crystal	symmetry	functional	calculated band gap [eV]
Ti3VAl2N2	P-6m2, hexagonal	TASK	0.0